At the r2SCAN+U+rVV10 level, monoclinic CrP<sub>5</sub>O<sub>15</sub> (space group Pc, #7) shows an avg. Bader charge (Cr) of 2.04 e, an avg. Bader charge (P) of 3.88 e and an avg. Bader charge (O) of -1.43 e.
According to r2SCAN+SOC, rhombohedral ZrHSeI (space group R3m, #160) has a VB spin splitting of 120 meV and an energy separation of the spin-split conduction bands of 23 meV.
According to r2SCAN+rVV10, triclinic CsCrP<sub>2</sub>O<sub>2</sub>Se<sub>5</sub> (space group P1, #1) has an atomic volume of 24.7 Å3/atom.
At the r2SCAN level, tetragonal Hf<sub>2</sub>Pd<sub>9</sub>Zn (space group P4/mmm, #123) shows an unscreened Drude plasma energy of 3.81 eV, an unscreened plasma energy (minimum over polarisation directions) of 2.79 eV, a lowest plasmon energy of 9.47 eV, a total solar absorptance of an opaque surface of 45 %, a luminous transmittance of a 10 nm thick film of 12 % and a width of the energy range where the principal components of Re ε differ in sign of 0.00 eV.
According to r2SCAN+rVV10, monoclinic RbTlOsCl<sub>6</sub> (space group C2, #5) has an average Bader volume of Rb of 28.1 Å^3, an average Bader volume of Tl of 32.9 Å^3, an average Bader volume of Os of 13.8 Å^3 and an average Bader volume of Cl of 30.5 Å^3.
At the r2SCAN+U level, orthorhombic CrAmO<sub>3</sub> (space group Pnma, #62) shows a Cr–O nearest-neighbor distance of 1.97 Å and an Am–O nearest-neighbor distance of 2.35 Å.
At the r2SCAN level, LiNiN (space group Pmc21) shows a hole effective mass along the b axis of 0.81 mₑ, a hole eff. mass (c direction) of 1.4 mₑ and an effective hole mass parallel to a of 2.7 mₑ.
At the r2SCAN+U level, rhombohedral NiPdF<sub>6</sub> (space group R-3, #148) shows a n(Ni 3d) per atom summed over filled states of 8.1, a nickel 3d band centre (filled states only, valence band top at zero) of -1.82 eV, a n(Pd 4d) per atom summed over filled states of 7.6, a palladium 4d band centre (filled states only, valence band top at zero) of -3.37 eV, a n(F 2p) per atom summed over filled states of 5.6 and a fluorine 2p band centre (filled states only, valence band top at zero) of -2.97 eV.